Calculations on a Cl interstitial defect in luzonite-type Ga3AlAs4 (ordered alloy) with DD-RSH-CAM yield a Cl–Al nearest-neighbour bond length for charge +1 of 2.20 Å and a Cl–Al nearest-neighbour bond length for charge -1 of 2.27 Å. With HSE, we obtain for a Cl interstitial defect in Al4Sb3As in P-43m, No. 215 (ordered alloy) a Cl–Al nearest-neighbour bond length for charge +1 of 2.27 Å.